Calculated properties

At the PBEsol level, orthorhombic ordered Ta0.5Nb0.5P (#25) (+5.4% shear strain between [001] and [010]) shows a mean distance to the nearest neighbour of 2.458 Å, a shortest distance from P to its first shell of neighbours of 2.458 Å and a longest distance from P to its first shell of neighbours of 2.598 Å.

At the PBE level, wurtzite GaAs (P63mc) (+2.4% biaxial strain in the (0001) plane, other dimensions held) shows a mean distance to the nearest neighbour of 2.514 Å, a shortest distance from Ga to its first shell of neighbours of 2.514 Å and a longest distance from Ga to its first shell of neighbours of 2.531 Å.

According to PBE, CrB-type SrSi (Cmcm) (+2.4% biaxial strain in the (100) plane, other dimensions held) has a mean distance to the nearest neighbour of 2.915 Å, a shortest distance from Sr to its first shell of neighbours of 3.293 Å and a longest distance from Sr to its first shell of neighbours of 4.144 Å.

According to LDA, Fe5Co6Pt (Pmmm) (+5.4% shear strain between [100] and [001]) has a mean distance to the nearest neighbour of 2.341 Å, a shortest distance from Fe to its first shell of neighbours of 2.294 Å and a longest distance from Fe to its first shell of neighbours of 2.903 Å.

At the PBE level, monoclinic GeSi2 (#12) (+3% uniaxial strain along [100], other dimensions held) shows a mean distance to the nearest neighbour of 2.406 Å, a shortest distance from Si to its first shell of neighbours of 2.369 Å and a longest distance from Si to its first shell of neighbours of 2.479 Å.

According to PBE, orthorhombic ordered Ge0.5Si0.5O2 (#65) (+2.4% uniaxial strain along [100], other dimensions held) has a mean distance to the nearest neighbour of 1.841 Å, a shortest distance from O to its first shell of neighbours of 1.806 Å and a longest distance from O to its first shell of neighbours of 1.961 Å.

According to r²SCAN+rVV10, tetragonal CdGeO2 (#129) (on the lattice of CdSnO2) has a mean distance to the nearest neighbour of 2.196 Å and a mean distance from the Ge site to its 4 nearest neighbours of 2.195 Å.

According to PBEsol, a 2D sheet of TaO2 has a mean distance to the nearest neighbour of 2.067 Å, a height between the outermost atoms of 2.349 Å, a lattice constant a of 2.946 Å and a mean distance from the Ta site to its 6 nearest neighbours of 2.067 Å.